* Ti6WO12 [R-3, No. 148]: vdW-DF-cx largest atomic spin magnetic moment 1.460 μ_B